Calculated properties

| Formula | Space group | Case | Method | Remark | Result |
|---|---|---|---|---|---|
| bare wurtzite ZnO(10-10) | - | ordered monolayer of the phosphonic acid C6H2F5O3P (R-PO(OH)2 → RPO3H* + H*, R = pentafluorophenyl, H* on a surface anion) | optB88-vdW on rev-vdW-DF2 geometries | this kind of calculation missed its lab check; at one density or more, protons moved, so the layer isn't quite the equation's product | SAM packing density with the lowest energy per adsorbate (2.39 vs 2.98 vs 3.98) 2.39 molecules/nm² |
| bare C54-TiSi2(001) | - | O atom (bonded to C; O-C 1.14 Å) of intact adsorbed Mo(CO)6, coverage 0.64 per nm² | r²SCAN ΔSCF on r²SCAN+rVV10 geometries | not checked against measurements; the thin slab distorts; the surface is metastable, as it has a lower form; at best metastable, as a reacted form is lower | core-level shift (CLS) of O 1s, after addition of the surface's pre-adsorption work function, with respect to O bound to C in the free hexacarbonylmolybdenum(0) molecule -3.14 eV; initial-state part of the O 1s shift (relative to O bonded to C in gaseous hexacarbonylmolybdenum, after adding the adsorbate-free surface's work function) -0.72 eV; final-state (screening) part of the O 1s shift (relative to O bonded to C in gaseous hexacarbonylmolybdenum, after adding the adsorbate-free surface's work function) -2.42 eV |
| HF₂⁻-induced Si–Si cleavage of SiH₂(SiH₃)-SiH₃ in water (cluster model for Si) | - | associative pathway, 6 additional explicit waters, etchant concentration 1 mol/L | ωB97M-V/SMD//B3LYP-D4 | this method missed its lab check | electronic energy of the post-reactive complex measured from the reactants at infinite separation -103.0 kJ mol⁻¹ |
| HfZrO₄ | Pc | Al–W defect pair (Al_Zr–W_Hf), polar orthorhombic phase, Hf and Zr in alternate (001) planes, charge -2, spin 3/2, about C1 symmetry, nucleus: O with 1 Hf at 2.03 Å and 2 Zr at 2.03 to 2.14 Å, 2.89 Å from the atom with the most spin | r²SCAN on HSE06 geometries | the sign means little, as η is near 1 | electric quadrupole interaction constant eQV_zz/h of O-17 0.78 MHz |
| hydroxylated (001) face of anatase-phase TiO₂ bearing 4.7 terminal OH groups per square nanometer | - | C atom (bonded to 3 H and N; one of 2 alike) of intact adsorbed 1,3-dimethylimidazol-2-ylidene, 0.78 nm⁻² coverage | r²SCAN ΔSCF on r²SCAN+rVV10 geometries | the real surface's full reconstruction is left out; at best metastable, as a reacted form is lower | binding energy Eb of the carbon 1s level with respect to the vacuum level of the surface without adsorbates (calibrated to one measured line) 291.40 eV |
| tetragonal perovskite BaTiO₃ | - | Mn-for-Ba substitution (Mn_Ba) | DFT-HSE06 | the perfect host is probably unstable at 0 K | dNN(Mn–O) at q = +1 1.88 Å; displacement of Mn from the lattice site in charge state +1 1.35 Å; dNN(Mn–O) at q = 0 2.13 Å; displacement of Mn from the lattice site in charge state 0 0.92 Å; dNN(Mn–O) at q = -1 2.12 Å; displacement of Mn from the lattice site in charge state -1 0.92 Å |
| the gas-phase dissociative ionization e⁻ + CoCp(SMe2) → Co(SMe2)⁺ + Cp + 2 e⁻ | - | - | r²SCAN-D4//ωB97X-D3(BJ) | not checked against measurements | thermochemical onset at 0 K 9.66 eV |
| the reaction CHCHCCHCCHCH* → CHCHCCHC* + C2H2* on Al/Cu-terminated η2-CuAl(001) (axes b < c < a) | - | - | RPBE//rev-vdW-DF2 | not checked against measurements | ΔE of reaction with adsorbates at infinite separation 1.09 eV |
| GeH4 adsorbed on bare Pd(111) | - | coverage 0.95 per nm², reacted: split into GeH (on Pd) and 3 × H (on Pd), 3 Ge-H bonds opened | vdW-DF2 | - | closest bonding distance of adsorbate Ge to surface Pd 2.42 Å |
| an extra Hf atom in amorphous Si3N4 | - | charge 0, mean over cells | DD-PBE0 on r²SCAN geometries | not checked against measurements; a learned potential made the glass; the guest binds to a flaw of the glass in some cells; a lower path may be missing | ΔE‡ for 10 Å migration from the lowest-energy site 5.82 eV |
| aqueous [Ru(NH3)3(H2O)4]⁴⁺ | - | capped trigonal prismatic, singlet | B3LYP-D4/C-PCM with no outer waters | - | r(O–H) for the most positive H 0.976 Å; zero-point energy 604.1 kJ mol⁻¹; CN of Ru 7 |
| near-interface Si vacancy bearing 2 H atoms in the Si₄O₅N₂/Si(001) stack | - | d_int = 3.4 Å (in Si, from interface #1) | DFT-HSE06 | one site in one model | total spin magnetisation in charge state 0 0.00 μ_B |
| pristine TiN(100) | - | Cl atom (bonded to W, and to Ti of the surface; Cl-W 2.41 Å, Cl-surface Ti 2.43 Å; one of 2 alike) of intact adsorbed WOCl4, 0.86 nm⁻² coverage | r²SCAN ΔSCF on r²SCAN+rVV10 geometries | its lab check passed, but had no case like this | Cl 2p3/2 binding energy (referenced to the Fermi level, calibrated to one measured line) 199.33 eV |
| short-circuited capacitor of tetragonal P4mm KNbO₃(001) with VN(001) electrodes | - | 16 cation planes thick, ending in NbO2 below and KO above, rock-salt VN strained to fit the film, started as one domain, polarized away from the top interface | RPBE on r²SCAN+rVV10 geometries | the same calculation in HSE06 missed its lab check; sensitive to the k-mesh; carriers spilled into the film in r2SCAN+rVV10, so barriers and fields reflect a pinned band edge, not the interface | electron injection barrier at the electrode from which the polarization points away -0.50 eV; n-type SBH (polarization into the interface) -0.29 eV; p-type Schottky barrier with polarisation pointing away from the interface 2.14 eV; Schottky barrier for holes ΦBp (P toward the contact) 1.94 eV |
| amorphous In-Ga-Zn oxide (In:Ga:Zn = 4:1:1) | - | O atom (bonded to 4 In at 2.10 to 2.22 Å), defect-free, quenched sample 7 | HSE06 on r²SCAN geometries | such values missed their lab check; a learned potential made the glass; the sign means little, as η is near 1 | ¹⁷O quadrupole coupling constant (C_Q) -2.24 MHz |
| β-Si₃N₄(0001) with NH₂ and NH coverages of 6.0 and 6.0 nm⁻² | - | band of the antisymmetric N-H stretch of hydrogen-bonded NH2 bonded to Si (one mode per cell) at the reacting site after the step N-H* + N-Hf(NH2)3* → (N)2Hf(NH2)2* + NH3 (earlier: HfCl4 binds at N-H and loses Cl as HCl, then NH3 replaces the grafted group's Cl with NH2, releasing HCl (three times)), 1.5 nm² per periodic cell | DFT-PBEsol | not checked against measurements; the product may have lower forms | surface-normal component of the infrared intensity per cell 6.0 km/mol |
| an extra Y atom in amorphous In2O3 | - | charge +3, mean over cells | DFT-r2SCAN | not checked against measurements; a learned potential made the glass | ΔE‡ for 10 Å migration from the lowest-energy site 3.69 eV |
| single Zn dopant replacing a host atom 2.3 Å under the Ru(101̄1) surface | - | - | rev-vdW-DF2 | this method missed its lab check on pure metals | Zn-for-Ru substitution energy vs. solid zinc and ruthenium 0.71 eV; ΔE_seg (this site minus the equivalent site at 4.4 Å depth) 0.20 eV |
| corundum (Al₂O₃) | - | Co-for-Al substitution (Co_Al), charge +1, spin 1/2, about C3 symmetry, nucleus: Co with 6 O at 1.86 to 1.90 Å, part of the defect and with the most spin | DFT-HSE06 | transition-metal guests' couplings missed their lab check; the orbital term is left out, and may be large | ⁵⁹Co Fermi contact coupling constant -105 MHz; anisotropic ⁵⁹Co hyperfine parameter b (A∥ = a + 2b) 144 MHz |
| amorphous phase of Hf₂Si₂O₅N₂ | - | reaction Si-O + NH3 → Si-NH2 + H-O of one molecule with one Si-O bond, at the top of the reaction barrier for one typical bond of 1.59 Å, first shell of 4 O around the attacked Si and 1 Si + 1 Hf around the departing O, whose bond angle is 129° | r²SCAN+rVV10 | a learned potential made the glass; the highest of 2 saddles; a higher saddle may lie on the way | q_Bader(attacked Si) 3.23 e; Bader charge on the leaving O atom -1.41 e; Bader effective charge of the N atom originating from the molecule -1.50 e; Bader effective charge of the H atom that undergoes transfer 0.57 e |
| splitting of adsorbed cyclo[CH(SiCl₃)CHCHCHCH] into surface-bound cyclopentadienyl and SiCl₃ on the silicon-terminated (210) face of HfSi (lattice constants b < c < a) | - | - | harmonic transition-state theory on RPBE//rev-vdW-DF2 | the reactant is unbound in this method, so this means little | log10 of the forward rate constant in s⁻¹ at 200 °C 5.9; log10 of the forward rate constant in s⁻¹ at 300 °C 7.1; log10 of the forward rate constant in s⁻¹ at 400 °C 7.9 |
| tetragonal CuAl₂ | I4/mcm | P randomly substituted for Al, Al-site fraction 18%, overall site fraction 11.9/100 | DFT-PBEsol | many defects may have changed form on relaxing; not fully relaxed | root mean square deviation (RMSD) of atomic positions from the lattice sites 0.25 Å; largest principal strain against the perfect crystal at equal volume, in any cell, uncertain by up to 2 points 1.8 % |
| a-InGaO (In:Ga = 3:1) | - | O atom (bonded to 2 In and 1 Ga at 1.85 to 2.07 Å), pristine structure from quench run 8 | HSE06 on r²SCAN geometries | such values missed their lab check; a learned potential made the glass | ¹⁷O quadrupole coupling constant (C_Q) 4.46 MHz |
| In-Ga-Zn oxide (amorphous, 2:1:3 metal atomic ratio) | - | Zn atom (bonded to 4 O; 3.11 Å from the defect) at interstitial H (charge +1; as a hydroxyl; nearest metals In at 2.5 Å, In at 2.7 Å, In at 2.8 Å, Zn at 2.9 Å and Zn at 3.1 Å) | HSE06 on r²SCAN geometries | such values missed their lab check; a learned potential made the glass | ⁶⁷Zn NQCC (C_Q) 17.7 MHz |
| Si vacancy near the SiO₂/4H-SiC(11̄00) interface | - | 1.9 Å past interface 1 into 4H-SiC, position bonded to 4 carbon atoms | DFT-HSE06 | one site in one model | total spin magnetisation in charge state -2 2 μ_B; smallest C-C interatomic distance across the vacant site (charge state -2) 3.21 Å; largest local magnetic moment by Hirshfeld analysis, on C, charge state -2 0.54 μ_B |
| a-InGaO (In:Ga = 1:5) | - | O atom (neighbours Ga at 1.84 Å (which has 4 O), Ga at 1.98 Å (3 O), In at 2.22 Å (6 O); 3.14 Å from the defect) at an O vacancy (charge 0; the missing O was bonded to 1 In and 2 Ga; nearest metals In at 1.8 Å, Ga at 1.8 Å, Ga at 3.0 Å, Ga at 3.1 Å and Ga at 3.5 Å), broadened by 1 eV, energy scale aligned to the experimental peak of ZnO | r²SCAN with a full core hole | such values missed their lab check; a learned potential made the glass | O K-edge absorption threshold (taken at a cross-section of 0.25 Mb) 531.64 eV; O K-edge XAS centroid (528–548 eV) 538.61 eV; oxygen K-edge absorption peak energy (1st of 3 peaks) 534.8 eV; energy position of oxygen K-edge XANES peak 2 of 3 537.9 eV; O K-edge XANES peak position (peak 3 of 3) 544.6 eV |
| regular Si-Si bond near the SiO₂/Si₀.₅Ge₀.₅(001) interface with Si₀.₅Ge₀.₅ strained to Si | - | 1.6 Å into the Si0.5Ge0.5 from interface 1, total charge 0, reaction: Si-Si + NH3 → Si-NH2 + H-Si | DFT-HSE06 | one path at one site in one model; the bonds that change differ from those named; an end point may not be fully relaxed; not checked against measurements | barrier height for the reverse reaction 1.69 eV |
| sinoite (Si₂N₂O) | - | interstitial He (Heᵢ) diffusion, path: the lowest for long-range travel along one line, charge 0 | DFT-r2SCAN | not checked against measurements | migration barrier at a hydrostatic volumetric strain of -1.5% 0.245 eV; migration barrier at a hydrostatic volumetric strain of +1.5% 0.217 eV; Em at -2% biaxial (001) in-plane strain 0.273 eV; Em at +2% biaxial (001) in-plane strain 0.198 eV; Em under [100] uniaxial stress at -1% strain 0.224 eV; Em under [100] uniaxial stress at +1% strain 0.237 eV |
| wurtzite GaN | P63mc | Be on Ga's site next to Cd on Ga's site, in its lowest form at each charge | DD-r²SCAN | the pair may not be bound; not checked against measurements | P_min (q = -2, EF at VBM), lowest principal value of the elastic dipole tensor Pij (P > 0 for expansion) 1.0 eV; intermediate principal double-force moment of the defect (elastic dipole, positive = expansive), charge -2, Fermi level at the top of the valence band 2.0 eV; P_max(q = -2, EF = E_VBM), largest eigenvalue of the elastic dipole tensor (positive = expansion) 6.7 eV |
| aq. reaction producing H₂SO₄ + GeH(OH)(SiH₃)₂ from S(O)₂(OH)(OOH) + GeH₂(SiH₃)₂ | - | non-ionized species at 1 mol·L⁻¹ in pure water, solvent not modeled explicitly | ωB97M-V/SMD//B3LYP-D4 | checked against only a few measurements | reaction Gibbs energy ΔrG at 25 °C -368.2 kJ mol⁻¹; ΔE_elec of reaction -374.5 kJ mol⁻¹ |
| near-interface O vacancy complexed with 2 H atoms at a-SiO₂/β-Ga₂O₃(2̄01) | - | 1.0 Å inside β-phase Ga₂O₃ from interface #1 | DFT-r2SCAN | one site in one model; the passivant doesn't stay bonded at the defect; a nearby site is lower; a lower state of another sort isn't counted; includes a wider rearrangement of the stack; its depth differs with its charge; not checked against measurements | binding energy (positive if bound) relative to 2 free H atoms (Fermi level at the VBM of β-Ga2O3) 9.24 eV |
| hydroxylated hexagonal La2O3(0001), with 10.0 OH per nm² | - | surface O atom (bonded to H and La, and to Al of the adsorbate; 0.2 Å above the adsorbate-free surface's top heavy atom) beside the adsorbed product of the step O-H* + O-AlMe2* → (O)2AlMe* + CH4 (earlier: AlMe3 monomer binds at O-H and loses Me as CH4), coverage 0.83 per nm² | r²SCAN+rVV10 | one of several forms of this termination; the surface is metastable, as it has a lower form; the product may have lower forms | O–H bond length 0.96 Å; O–La bond length 2.53 Å; substrate–adsorbate bond distance d(O–Al) 1.84 Å |